Simulation summary

r2SCAN gives Cu₂HfSi (Cmcm) an interband part of Im ε(ω) at a photon energy of 3 eV of 15 and an interband part of Im ε(ω) at a photon energy of 5 eV of 10.